When Ir on Zn's site in ZnInGaO4 (space group R3m) (with the pure elements as reservoirs) is calculated with rev-vdW-DF2 with HSE06 band edges (remark: not checked against measurements), the formation energy with Fermi level in mid gap is 3.08 eV and the most stable charge with Fermi level in mid gap is 2 e.

When Cu(Ga) in wurtzite gallium(III) nitride (space group P6₃mc) (μi = μi(pure element) for every species) is calculated with HSE06 (remark: not checked against measurements), the formation energy with Fermi level in mid gap is 4.06 eV, the most stable charge with Fermi level in mid gap is -1 e, the formation energy with Fermi level at valence band top (charge +1) is 4.29 eV, the formation energy with Fermi level at valence band top (charge 0) is 4.63 eV, the formation energy with Fermi level at valence band top (charge -1) is 5.67 eV and the formation energy with Fermi level at valence band top (charge -2) is 8.51 eV.

We ran r²SCAN with HSE06 band edges on Fᵢ in t-zirconium dioxide (μi = μi(pure element) for every species) (remark: a lower state may be missing; not checked against measurements) and found that its formation energy with Fermi level in mid gap is -1.48 eV and its most stable charge with Fermi level in mid gap is -1 e.

When Ti on Ga's site in GaAl7N8 (space group Cm) (an ordered alloy, with the pure elements as reservoirs) is calculated with HSE06 (remark: a hybrid suits this metal reservoir poorly; not checked against measurements), the formation energy with Fermi level in mid gap is -1.66 eV, the most stable charge with Fermi level in mid gap is 1 e, the formation energy with Fermi level at valence band top (charge +1) is -4.27 eV, the formation energy with Fermi level at valence band top (charge 0) is -0.75 eV and the formation energy with Fermi level at valence band top (charge -1) is 4.16 eV.

We ran HSE06 on Mo(In) in bixbyite indium(III) oxide (space group Ia-3) (at the 24d position, 6 × O at ⟨d⟩ = 2.19 Å, all Δμ = 0 relative to the elements) (remark: a lower state may be missing; a hybrid suits this metal reservoir poorly; not checked against measurements) and found that its formation energy with Fermi level in mid gap is -2.88 eV, its most stable charge with Fermi level in mid gap is 3 e, its formation energy with Fermi level at valence band top (charge +3) is -6.79 eV, its formation energy with Fermi level at valence band top (charge +2) is -5.18 eV and its formation energy with Fermi level at valence band top (charge +1) is -2.91 eV.

When Znᵢ in fluorite cerium dioxide (μi = μi(pure element) for every species) is calculated with HSE06 (remark: a lower state may be missing; not checked against measurements), the formation energy with Fermi level in mid gap is 0.12 eV, the most stable charge with Fermi level in mid gap is 2 e, the formation energy with Fermi level at valence band top (charge +2) is -3.51 eV and the formation energy with Fermi level at valence band top (charge +1) is -0.44 eV.

When Moᵢ in ferroelectric orthorhombic hafnia (μi = μi(pure element) for every species) is calculated with rev-vdW-DF2 with HSE06 band edges (remark: a lower state may be missing; not checked against measurements), the formation energy with Fermi level in mid gap is 5.41 eV and the most stable charge with Fermi level in mid gap is 2 e.

When interstitial Cl in zinc-blende InAs (space group F-43m) (with the pure elements as reservoirs) is calculated with rev-vdW-DF2 with HSE06 band edges (remark: a lower state may be missing; not checked against measurements), the formation energy with Fermi level in mid gap is 0.26 eV and the most stable charge with Fermi level in mid gap is 1 e.